Simulation summary

- ordered Mg0.25Zn0.75S in P-43m, temperature: 300 K: r2SCAN meta-GGA ω at 50% κ_ph accumulation 47 cm⁻¹, ω at 90% κ_ph accumulation 94 cm⁻¹